{"compound": "hydroxylated α-cristobalite SiO2(101) (single silanols, 4.9 OH/nm²)", "system": "band of the antisymmetric N-H stretch of NH2 bonded to Hf (one mode per cell) at the reacting site after the step O-HfBr3* + NH3 → O-HfBr2(NH2)* + HBr (earlier: HfBr4 binds at O-H and loses Br as HBr), 1.6 nm² cell", "method": "DFT (PBEsol)", "remark": "another conformer than in r2SCAN+rVV10; the product may have lower forms", "average bond length for the stretching mode [Å]": 1.025}